Computed values

## BaZn7O8 (space group P3m1)
DD-r²SCANH results
calculated energy gap: 2.92 eV

## CsInHgSe2 (space group Cmme)
LDA results
calculated energy gap: 0.00 eV

## Fe3AlInSi3 (space group P-1)
LDA results
remark: doubtful: the gap is so narrow that the bands may be crossed or inverted
calculated energy gap: 0.11 eV

## C3H9ClSn (space group P2_1/m), at 4 GPa
PBEsol+D3(BJ) results
calculated energy gap: 5.06 eV

## Cs2CrBr6 (space group Fm-3m)
HSE06 results
calculated energy gap: 0.00 eV

## HfCdGa2 (space group P4/mmm), on the lattice of HfZnGa2
r2SCAN results
calculated energy gap: 0.00 eV

## InSO3H (space group P-1)
r2SCAN results
calculated energy gap: 2.27 eV

## VI3 (space group C2/m)
LDA results
calculated energy gap: 0.00 eV
expt.: VI3 (phase not stated): band gap = 0.6 eV (bulk)

## PbCaSn2O6 (space group P4/mmm)
DD-r²SCANH results
calculated energy gap: 4.24 eV

## C14H12N2Se4 (space group P-1), at 2 GPa
M06 results
calculated energy gap: 1.76 eV

## Sr2CaNSb (space group Imma)
HSE06 results
calculated energy gap: 0.76 eV

## HfZr2SSe5 (space group P3m1)
LDA results
calculated energy gap: 0.28 eV